Calculated properties

## the reaction ScHCl2* + H* → ScCl2* + H2* on Al/Sc-terminated Al3Sc(111)
rev-vdW-DF2 results
remark: the saddle is only one stage's, and another may be higher; DFT didn't follow the whole path
breaking Sc-H bond distance at the TS: 2.05 Å
d(H–H) at the saddle point for the bond being formed: 1.05 Å
magnitude of the imaginary frequency at the transition state in the rigid-slab approximation: 630 cm^-1
q_Bader(ads) at the TS: -0.73 e
zero-point energy contribution to the forward activation barrier: -0.04 eV